Calculated properties

CdB$_3$O$_3$(OH)$_5$·H$_2$O (P$\bar{1}$, no. 2) / r2SCAN+rVV10 / DOS effective mass m$_d$* of the conduction band 0.56 m₀ / 300 K effective density of conduction-band states N$_C$ 1e+19 cm⁻³ / energy difference between the first and second conduction bands 1.84 eV / m$_h$* 17 m₀ / hole DOS mass m$_{dh}$ 19 m₀ / N$_V$ (300 K) 2.1e+21 cm⁻³
FeNiS$_4$ (P2$_1$/c, no. 14) / DFT (r2SCAN) / C44 92.0 GPa / C55 87.5 GPa / C66 88.0 GPa / C15 -3.6 GPa / C25 0.7 GPa / C35 -0.9 GPa
PuIn$_2$LaTe$_4$ (P2/m, no. 10) / r2SCAN+rVV10 shifted to the HSE06 gap / refractive index extrapolated to infinite wavelength 3.38 / ε$_∞$ 11.4 / n at 589 nm 3.78 / birefringence in the long-wavelength limit 0.020 / birefringence value (Δn) at λ = 589 nm 0.153 / optical absorption edge at 1 μm⁻¹ (direct transitions only) 0.87 eV
MnCrV (I4mm, no. 107) / DFT (r2SCAN) / first-neighbor distance r(V–Cr) 2.56 Å / first-neighbor distance r(V–Mn) 2.59 Å
Th(NO3)2(OH)2·2H2O (C2/c) / r2SCAN+rVV10 / compression modulus 42 GPa
Pt$_3$YSi (I4mm, no. 107) / DFT (r2SCAN) (remark: metallic, and in good metals electrons carry most of the heat) / Pugh's ductility index (B/G) 2.78 / longitudinal acoustic velocity 4.48 km/s / transverse wave speed c$_T$ 2.21 km/s / mean sound velocity v$_m$ 2.48 km/s / Debye temperature 284 K / minimum lattice thermal conductivity 0.73 W m⁻¹ K⁻¹
PdIrNb$_2$ (P4/mmm, no. 123) / DFT (r2SCAN) / first-neighbor distance r(Nb–Ir) 2.82 Å / first-neighbor distance r(Nb–Pd) 2.82 Å
VNaP2S6 (Fdd2) / DFT (r2SCAN) / E$_{form}$ -0.8 eV atom⁻¹
TiZrBr$_6$ (P$\bar{1}$, no. 2) / r2SCAN+U+rVV10 / Zr 4d orbital occupancy per atom 2.6 / Ti 3d orbital occupancy per atom 2.6 / VBM-referenced center of mass of the occupied Ti 3d partial DOS -1.49 eV / Br 4p orbital occupancy per atom 5.3 / VBM-referenced center of mass of the occupied Br 4p partial DOS -3.22 eV
C$_7$H$_{13}$N$_3$ (P$\bar{1}$, no. 2) / r2SCAN+rVV10 / average Bader volume of C 7.4 Å³ / average Bader volume of H 6.3 Å³ / average Bader volume of N 13.2 Å³
SrAg2Au3 (Cmcm) / DFT (r2SCAN) / optical absorption per unit volume of a small spherical particle in water between 400 and 700 nm 28 μm²/μm³ / optical absorption per unit volume of a small spherical particle in water between 700 and 1350 nm 4.4 μm²/μm³
Ni$_2$CoP (Pnma, no. 62) / DFT (r2SCAN) / magnetic moment 0.4 Bohr magnetons per atom
FeAgF$_4$ (Cmcm, no. 63) / r2SCAN+U / G 23.2 GPa / Young modulus 62.4 GPa / Poisson ratio 0.34 / density ρ 4.83 g/cm^3 / incompressibility K 58.6 GPa / elastic anisotropy (universal index) 4.0
DyFe3B4O12 (P3121) / r2SCAN+U (remark: 4f levels left out; 4f moments left out) / rate of change of the band gap with pressure 12.9 meV/GPa / calculated dE_g/d ln V -2.07 eV / calculated volume deformation potential of the minimum direct band gap -2.07 eV / d ln M/d ln V 0.03 / incompressibility K 161 GPa
Bi$_3$ScBa$_3$ (Cmce, no. 64) / hybrid DFT (HSE06) / calculated E$_{gap}$ 1.2 eV
Sc4GeN2S (P-6m2) / DFT (r2SCAN) / magnitude of C$_Q$(N) 0.071 MHz / maximum nitrogen nuclear quadrupole resonance (NQR) frequency 0.053 MHz / principal EFG component V$_{zz}$ at the S site 3.54 ×10²¹ V/m² / asymmetry parameter η of the S EFG tensor 0.00 / magnitude of C$_Q$(S) 5.95 MHz / maximum sulfur nuclear quadrupole resonance (NQR) frequency 2.97 MHz